Computed values

r2SCAN run on Y₁₂Re₅C₁₅ [P6̄2m] finished: elongation of the crystal's equilibrium form = 1, equilibrium morphology flatness = 1.26, area fraction of the dominant facet family in the Wulff shape = 52 %, average surface energy γ_avg of the Wulff particle = 1.585 J/m^2, formation energy ΔE_f for a 5 nm crystallite = -0.297 eV per atom, particle sphericity from the Wulff construction = 0.89
PBEsol run on TiNb₂B₄ [Immm] finished: mean atomic volume = 10.0 Å³/atom
r2SCAN run on Cu₂BeGeSe₄ [I4̄] finished: formation energy per atom = -0.46 eV per atom
r2SCAN+D4 run on HfTeSe₄ [P2/m] finished: bulk modulus B_0 = 29 GPa
HSE06 run on wadeite-type Rb₂SnSi₃O₉ finished: calculated minimum direct energy gap = 6.26 eV, calculated SOC-corrected band gap = 5.91 eV, calculated density = 3.99 g/cc, energy above the lowest-energy combination of other phases = -41 meV atom⁻¹
r2SCAN run on HfZr₂N₂ [C2/m], (101) surface plane finished: WF = 2.86 eV
r2SCAN+rVV10 run on wurtzite-derived Zn₃MoN₄ finished: bulk modulus B_0 = 165 GPa
r2SCAN run on Mg₂Pd₅Cu [Pbam], (201) surface plane (remark: on (201), with the saddle 0.37 eV below the gas) finished: ΔE‡_diss from H₂(g) (r²SCAN) = 0 eV
r2SCAN run on MnSc₇V₈O₃₂ [P1] (remark: the magnetic order is undecided) finished: magnetic moment = 0.08 μB per atom
RPBE run on ZnBe₂Te₃ [Cc], (010) surface plane finished: E_ads(H) from RPBE = 1.21 eV
r2SCAN run on MgPt₂Al [Fm3̄m], (211) surface plane finished: surface energy γ = 1.43 J/m^2
PBEsol run on Ga₂Hf₅N₃ [R3̄m], compare: mixture finished: volume calculated with the PBEsol functional = 14.36 Å³/atom, formation energy calculated with the PBEsol functional = -1.346 eV per atom
r2SCAN run on La4Ir6O19 [I23] finished: modulus of rigidity = 63 GPa, Young's modulus E = 164 GPa
r2SCAN run on FePd₁₃ [C2/m] finished: formation energy per atom = 0.03 eV per atom
r2SCAN run on NdPdPt2B [P4mm] (remark: 4f moments left out) finished: magnetic moment = 0.00 μB per atom
r2SCAN run on Ba3Ge2N2 [P21/m], neutral N vacancy, N-rich finished: defect formation enthalpy ΔH_f = 1.23 eV